Computed values

| crystal | symmetry | system | method | τ_4ph⁻¹/τ_tot⁻¹ of heat-carrying modes (300 K, BTE, PBEsol) [%] | phonon mean free path at 50% cumulative lattice thermal conductivity at room temperature (BTE, PBEsol) [nm] |
|---|---|---|---|---|---|
| SrTh2N2F4 | I4/mmm, no. 139 | temperature: 300 | GGA-PBEsol | 8 | 17.2 |